First-principles data

- ordered Ta0.5Nb0.5Ru (#123): DFT (PBEsol) mean density of states in a window of roughly ±0.2 eV centred on E_F 1.085 states/eV per atom, avg. Fermi velocity v_F 4.588 10⁵ m/s, G_Hill 67.44 GPa, Hill-averaged Young's modulus 186.6 GPa, single-crystal elastic constant C11 356.6 GPa, single-crystal elastic constant C12 232.7 GPa